First-principles data

1. bare Ru(0001) versus amorphous HfO2 with 6.7 OH per nm², initial uptake of HfCl4 after the inhibitor trimethoxy(propyl)silane (100 Pa; a layer with a one-molecule gap in each cell wherever it stays), precursor at 10 Pa: transition-state theory on optB88-vdW//r2SCAN+rVV10 (no better than guessing on published processes) (remark: r2SCAN+rVV10 missed its lab check on sticking probabilities; first steps on ideal surfaces, not a film's selectivity; one patch of a glass that a learned potential made; this approach missed its lab check on selectivity; uptake on Ru(0001) may be too high) log10 of the uptake rate on Ru(0001) over that on HfO2 (150 °C) 0.0
2. glassy InGaZnO4, hydroxyl's H at interstitial H (charge +1): HSE06 on r2SCAN geometries (remark: such values missed their lab check, which had only other elements; a learned potential made the glass; some sites aren't minima in HSE06; some sites include a lasting rearrangement of the glass) size of the quadrupole coupling C_Q of ²H (mean over the 6 sites where its O is bonded to 2 In and 1 Ga) 0.255 MHz, size of the quadrupole coupling C_Q of ²H (mean over the 4 sites where its O is bonded to 2 In and 1 Zn) 0.213 MHz, size of the quadrupole coupling C_Q of ²H (mean over the 3 sites where its O is bonded to 3 In) 0.264 MHz, size of the quadrupole coupling C_Q of ²H (mean over the 8 sites where its O is bonded to 1 In and 1 Ga) 0.193 MHz, size of the quadrupole coupling C_Q of ²H (mean over the 8 sites where its O is bonded to 1 In, 1 Ga and 1 Zn) 0.251 MHz, size of the quadrupole coupling C_Q of ²H (mean over the 4 sites where its O is bonded to 1 In and 1 Zn) 0.259 MHz
3. interstitial O in amorphous In-Ga oxide (In:Ga = 1:2), at a site where it rests at charge 0 as a peroxide ion, with O bonded to Ga at 2.00 Å, In at 2.27 Å, and O bonded to Ga at 1.91 Å, Ga at 2.02 Å, Fermi level at the conduction band minimum, against ½O2: HISS (remark: a learned potential made the glass; not checked against measurements, and a related check on crystals missed; a single hole may be bound too weakly; one site in one model) formation energy (charge -1) -0.28 eV
4. La_Al substitutional defect in an Ru(0001)/amorphous Al2O3/Ru(0001) metal-insulator-metal stack, 2.8 Å from the electrode's outer plane at interface 1, at a site bonded to 3 O + 2 Ru, 10.5×10¹³ per cm²: r2SCAN meta-GGA (remark: one site in one model; the defect moves or rebonds away from this site; includes another atom's leaving its site) number of Bader electrons that the electrode gains from the defect 0.07, length of the La atom's shortest bond, to O 2.27 Å, Bader charge of the La atom 2.03 e
5. rutile TiO2, (100) film clamped to the lattice of RhO2, space group Pnn2, the ideal rutile cell's axes: DFT-LDA (remark: the same calculation in PBEsol on the r2SCAN+rVV10 structure missed its lab check) optical permittivity along a 7.69, optical permittivity along b 7.48, optical permittivity along c 8.14
6. Sr3Zr2O7 (Ruddlesden-Popper), (001) film at -2% biaxial strain, space group Cmc21: DD-PBE0 on r2SCAN+rVV10 geometries (remark: not checked against measurements) computed band gap 6.0 eV
7. capture of a free electron by vapor-phase BH2(NH2) with dissociation to BH2⁻ + NH2: r2SCAN-D4//ωB97X-D3(BJ) (remark: not checked against measurements; a ground state's spin is unsure) thermochemical threshold energy at 0 K 5.29 eV
8. isolated slab of 6 cation layers cleaved from bulk rutile TiO2 (P42/mnm) along the (101) plane, 2×1 cell, with 2 × (O replaced by NH) on each face per 50 Å² cell: one-shot HSE06 on r2SCAN+rVV10 orbitals and geometries (remark: not checked against measurements; sensitive to the arrangement of H; one-shot gaps come out too wide in this compound; the k-mesh can miss a band edge) electron affinity (mean of both faces) 3.27 eV, computed band gap (counting any surface states) 3.7 eV
9. (10-12) Ru surface [#194], unreconstructed, terrace ending in a close pair of planes, vicinal to (10-11), second lowest-energy edge termination in PBEsol, whose least coordinated atom is Ru with 7 neighbours: LDA on rescaled PBEsol geometries (remark: not checked against measurements) work function 4.9 eV; vs observed: Ru (hcp, P63/mmc): work function 4.52 eV (photoelectric)
10. Ga–Ge pair (neutral atoms, isolated), lowest electronic state found, classical scattering by the repulsive part of the potential, by centre-of-mass energy: scalar-relativistic Hartree-Fock (remark: not checked against measurements) momentum-transfer cross section (at 100 eV) 3.71 Å², momentum-transfer cross section (at 300 eV) 2.34 Å², momentum-transfer cross section (at 1000 eV) 1.30 Å², momentum-transfer cross section (at 3000 eV) 0.663 Å²
11. gaseous Si(CF3), name: (trifluoromethyl)silicon: PBE0-D3(BJ)//ωB97X-D3(BJ) (remark: not checked against measurements) vertical ionization energy 8.56 eV, adiabatic ionization energy (the cation is rearranged) 6.78 eV, vertical electron affinity 1.79 eV, anion vertical detachment energy 2.06 eV
12. β-Mo2N(001) surface reaction NH3(ad) + F(ad) → NH2(ad) + HF(ad) (Mo/N termination): r2SCAN+rVV10//rev-vdW-DF2 (remark: not checked against measurements; the program warned about an electronic state) reaction energy (each species adsorbed separately) 1.26 eV
13. ionization equilibrium [WOF4(OH)]⁻ ⇌ H⁺ + [WO2F4]²⁻ in water: ωB97M-V/SMD//B3LYP-D4 with no outer waters and a literature proton hydration energy (remark: this method missed its lab check; the method's mean absolute error on like measurements is 4.1 log units) pKa at 25 °C 1.2, standard Gibbs energy of reaction at 25 °C 7.1 kJ/mol
14. a free-standing (011) film of 8 cation layers cut from polar orthorhombic (Pca21) ZrO2, polar axis c, with 2 × (OH⁻ added on the positive face and H⁺ added on the negative face) per 38 Å² cell: HSE06 on r2SCAN+rVV10 geometries (remark: not checked against measurements; sensitive to the arrangement of H; the k-mesh can miss a band edge) electron affinity (from the bulk band edge, polarization's positive face) 0.99 eV, electron affinity (from the bulk band edge, polarization's negative face) 0.37 eV
15. MoSSe/MoSe2 heterobilayer with AbA CaC stacking (MoSSe on top, S-Mo-Se from bottom to top), sites lettered from the bottom, anions in capitals, strained to a common lattice: optB86b-vdW (remark: not checked against measurements) valence band maximum relative to the vacuum above -4.745 eV, conduction band minimum relative to the vacuum above -3.940 eV
16. diamond-structure Si (Fd-3m) in which Ga replaces 0.463% of the atoms (N_Ga = 2.3×10²⁰ cm⁻³), periodic array of neutral dopants, at the undoped r2SCAN lattice: r2SCAN meta-GGA (remark: not checked against measurements) computed change in the band gap from the dopants' lattice strain alone 0.001 eV
17. Mo-substitutional Y in freestanding ML 2H-MoTe2: r2SCAN+rVV10 (remark: a lower bound, as the guest's own compounds aren't counted; not checked against measurements) formation energy when neutral (Mo-rich, with Y from hcp Y) -0.78 eV, formation energy when neutral (Te-rich, with Y from hcp Y) -1.44 eV
18. Ne–Al pair (neutral atoms, isolated), lowest electronic state found, positive if the Al end is positive: scalar-relativistic r2SCAN dipole moment (2.6 Å apart) -0.61 D, dipole moment (2.8 Å apart) -0.39 D, dipole moment (3 Å apart) -0.25 D
19. OH-terminated α-cristobalite SiO2(101) bearing 4.9 single Si–OH groups per square nanometer, Hf atom (in HHfI2S; bonded to S and 2 I, and to 2 O of the surface) of the adsorbed product of the step O-HfI3* + H2S → O-HfI2(SH)* + HI (earlier: HfI4 binds at O-H and loses I as HI), coverage 0.61 per nm²: PBEsol ΔSCF on r2SCAN+rVV10 geometries (remark: not checked against measurements; the product may have lower forms; less sure for a transition metal in a compound) core-level Hf 4f7/2 binding-energy shift (relative to Hf bonded to 4 I in gaseous HfI4) -0.59 eV
20. hydroxylated α-Al2O3(0001), with 15.3 bridging OH per nm², C atom (in CH3O3S; bonded to 3 H and S) of the adsorbed product of the step OH* + MeSO3H → O3SMe* + H2O, coverage 0.73 per nm²: r2SCAN on r2SCAN+rVV10 geometries (remark: the product may have lower forms) Bader charge of C (ground state) -0.21 e, Bader charge of C (with the core hole, counting its charge) -1.22 e, adsorbate's gain of Bader electrons with the core hole (which overstates the charge transfer) 0.11
21. HfSiO4 [#141], vacancy on the O sublattice next to a vacancy on the Si sublattice, in its lowest form at each charge: HSE06 hybrid DFT (remark: the supercell may bias an open shell's anisotropy; not checked against measurements) transition level above the valence band top at a hydrostatic volume change of -1.5% (-2/-3) 6.195 eV, transition level above the valence band top at a hydrostatic volume change of +1.5% (-2/-3) 6.098 eV, transition level above the valence band top at -2% biaxial strain in the (001) plane (-2/-3) 6.140 eV, transition level above the valence band top at +2% biaxial strain in the (001) plane (-2/-3) 6.156 eV, transition level above the valence band top at -1% strain under uniaxial stress along [100] in the most favourable orientation (-2/-3) 6.180 eV, transition level above the valence band top at +1% strain under uniaxial stress along [100] in the most favourable orientation (-2/-3) 6.185 eV
22. aqueous conversion of [Zn(C6H5O2)(H2O)4]⁺ (octahedral, singlet, ligand bound by 1 phenolic O and 1 phenolic OH, protonated at coordinated phenolic O) to [Zn(C6H5O2)(H2O)5]⁺ (octahedral, singlet, ligand bound by 1 phenolic O, protonated at phenolic O), balanced by liquid water; ligand, in any protonation state: catecholate: ωB97M-V/SMD//B3LYP-D4 with 12 explicit outer waters and a learned potential's vibrations (remark: not checked against measurements; unsure by about 10 kJ/mol) standard Gibbs energy change at 25 °C 26.0 kJ/mol
23. amorphous In-Ga-Zn oxide (In:Ga:Zn = 3:1:1), In atom (with a share of the trapped electrons; neighbours O at 2.08, 2.26, 2.30 and 2.30 Å; nearest metal Zn at 2.89 Å; 1.92 Å from the defect) at an O vacancy (charge 0; the missing O was bonded to 2 In and 1 Zn; nearest metals In at 1.7 Å, Zn at 1.8 Å, In at 1.9 Å, In at 3.3 Å and Zn at 3.3 Å): LAK ΔSCF on r2SCAN geometries (remark: not checked against measurements; a learned potential made the glass; it may ionize in a larger cell; includes a lasting rearrangement of the glass) core-level In 3d binding-energy shift (relative to its element's mean in the defect-free film) -0.82 eV
24. zincblende Ga0.75Sc0.25N with 16.7% B cation substitution, stress-free, one quasi-random Ga28Sc12B8N48 cell: r2SCAN+rVV10 volume per cation site 22.32 Å³